DFT results

DFT-r2SCAN gives Ru-site Ga at the energy barrier top for 1/3[-12-10] shear on (10-10) in Ru (ruthenium) in P63/mmc, no. 194 (remark: not checked against measurements) a ΔE_seg (site adjacent to the fault plane, nearest position, negative = segregation favored) of -0.386 eV and an E_seg at the most stable site near the fault, negative for binding of -0.627 eV.